First-principles data

Q: What does transition-state theory on rev-vdW-DF2//r2SCAN+rVV10 (no better than guessing on published processes) give for the initial uptake of tricarbonyl(trimethylenemethane)ruthenium after the inhibitor acetylacetone (enol) (100 Pa; a full layer wherever it stays) on bare W(110) vs. a-SiO2 (4.1 OH/nm²) (under 10 Pa of precursor) (remark: this method missed its lab check on sticking probabilities; first steps on ideal surfaces, not a film's selectivity; one patch of a glass that a learned potential made; the limits are for a further step that takes 1 s or no time; the reference surface relaxed to a lower form; the slab has a lower form; this approach missed its lab check on selectivity; uptake on W(110) is rough)?
A: The lower bound on log10(r_uptake on W(110) / r_uptake on SiO2) at 250 °C is -21.7, the lower bound on log10(r_uptake on W(110) / r_uptake on SiO2) at 350 °C is -18.5, the upper bound on log10 of the uptake-rate ratio, W(110) to SiO2, at 250 °C is -19.3 and the upper bound on log10 of the uptake-rate ratio, W(110) to SiO2, at 350 °C is -14.5.